DFT results

At the transition-state theory on r²SCAN+rVV10 level, the reaction [C2H2N3]* + Mo(CO)6 → [C2H2N3]Mo(CO)5* + CO at a full inhibitor layer of 1,2,4-triazole (bound by triazole + OH* → C2H2N3* + H2O; 3.4 per nm²), less one molecule per cell, on amorphous SiO$_{2}$ film surface with an areal OH density of 4.1/nm² (1.45 nm² periodic slab, gas held at 10 Pa) (remark: not checked against measurements; from a constrained structure, not a true saddle; one patch of a glass that a learned potential made; the slab has a lower form; with estimated vibrations) shows a log10 of the site-normalized net reaction rate in s⁻¹ at 150 °C, with competing channels neglected of -9.7, a log10 of the site-normalized net reaction rate in s⁻¹ at 250 °C, with competing channels neglected of -7.9 and a log10 of the site-normalized net reaction rate in s⁻¹ at 350 °C, with competing channels neglected of -6.7.
At the transition-state theory on rev-vdW-DF2//r²SCAN+rVV10 level, the reaction HfI4 → HfI3* + I* on bare Ru(0001) (1.01 nm² cell, gas at 10 Pa) (remark: this method missed its lab check on sticking probabilities; other bonds change too; the product can fall back, so it assumes a further step that takes 1 s) shows a log10 of the site-normalized net reaction rate in s⁻¹ at 150 °C, with competing channels neglected of 0.4, a log10 of the site-normalized net reaction rate in s⁻¹ at 250 °C, with competing channels neglected of 0.2, a log10 of the site-normalized net reaction rate in s⁻¹ at 350 °C, with competing channels neglected of 0.1 and a log10 of the site-normalized net reaction rate in s⁻¹ at 450 °C, with competing channels neglected of 0.1.